Simulation summary

According to HISS, trigonal Zr2SnS2Se4 (space group P3m1) has a calculated min. direct gap of 2.030 eV.
According to evGW0@r2SCAN, ZnTe (space group P63mc) (at 1 GPa) has a calculated min. direct gap of 2.654 eV. As measured, ZnTe (cubic, F-43m) at ambient pressure has a band gap of 2.26 eV (300 K).
At the AK13 level, HfZrTi2Ni4Ge4 (space group Pm) shows a calculated min. direct gap of 0.770 eV.
According to r2SCAN0, rhombohedral Ti2Ge5C7 (space group R3m) (ε_biax = -1.2% in the (0001) plane) has a calculated min. direct gap of 2.961 eV.
At the DFT-HSE06 level, trigonal PbBeZn2S4 (space group P3m1) shows a calculated min. direct gap of 1.887 eV.
According to TASK, Sn3Se2Te (space group C2/c) has a calculated min. direct gap of 0.224 eV.
According to r2SCAN0, tetragonal In2S2Te (space group I41md) has a calculated min. direct gap of 3.549 eV.
According to DFT-HSE06, hexagonal KRbS (space group P63/mmc) has a calculated min. direct gap of 2.826 eV.